Calculated properties

| crystal | case | method | remark | 0 K thermochemical threshold energy [eV] |
|---|---|---|---|---|
| the gas-phase ion-pair formation e⁻ + CF3OCF=CF2 → CF3OCCF2⁺ + F⁻ + e⁻ | parent molecule: perfluoro(methyl vinyl ether) | B2GP-PLYP-D3(BJ)//ωB97X-D3(BJ) | not checked against measurements | 10.75 |
| the gas-phase dissociative electron attachment e⁻ + Si(SiH3)F3 → Si(SiH3)F2 + F⁻ | - | B2GP-PLYP-D3(BJ)//ωB97X-D3(BJ) | not checked against measurements | 3.42 |